At the DFT (PBE) level, LiAg3O2 in Ibam, orthorhombic shows a ΔH_f of -0.58 eV per atom.

At the PET-OMAD-S (machine-learned potential) level, Pt2CdSn in P-6m2 shows a bulk modulus of 125 GPa.

At the DFT (PBEsol) level, MgNb2O5(001) surface in Cmcm, orthorhombic (t_film = 14.7 Å) shows a N(E) within ~0.2 eV of E_F of 0.283 states/eV per atom.

At the DFT (r2SCAN) level, the (101) surface plane of sellaite (magnesium fluoride) (t_film = 5.2 Å) shows a calculated bandgap energy of 7.02 eV. As measured, bulk MgF2 (P42/mnm) has a band gap of 12.0 eV.

At the SevenNet-l3i5 (machine-learned potential) level, a neutral H interstitial in rock-salt PbSe in Fm-3m (32-atom cell, Se-rich) shows an E_f of 1.04 eV.

At the DFT (LDA) level, BiSbTeSe2 in R3m, rhombohedral shows a single-crystal elastic constant C33 of 54.61 GPa, a single-crystal elastic constant C44 of 33.35 GPa, a maximum zone-centre phonon frequency ω_max of the modelled cell of 182.9 1/cm and a ν_VRH of 0.247.

According to CHGNet 0.3.0+D3(BJ) (machine-learned potential), a sheet of WMo2S6 in Cm (1 layer) has a cleaving energy of 0.47 J/m².

At the r2SCAN+D3(BJ) level, HfZrSn2S8 in Pm shows a lattice constant a of 8.642 Å, a unit-cell edge length b of 3.647 Å, a cell length c of 8.721 Å, a mass density of 4.625 g/cm3, a mean NN distance of 2.539 Å and an interaxial angle β in the conventional cell of 94.06 deg.

At the DFT (PBEsol) level, a neutral Ta interstitial in LaYTa2O8 in P2 (24-atom cell) shows a displacement d_max of the most displaced host atom of 0.311 Å.

According to PBE+D3(BJ), In2AlGaSe2Te2 in Pm, monoclinic has an average volume per atom of 29.5 A^3/atom.

At the DFT (LDA) level, hcp palladium(0001) surface (t_film = 9.1 Å) shows a N(E) within ~0.2 eV of E_F of 2.258 states/eV per atom.

According to DFT (PBEsol), Ge5C(11-20) surface in P3m1, trigonal (t_film = 7.5 Å) has an electron affinity χ of 4.49 eV.